{"formula": "NaRhP2O7", "sg": "P21/c", "xc": "r²SCAN+rVV10", "bulk modulus [GPa]": 94}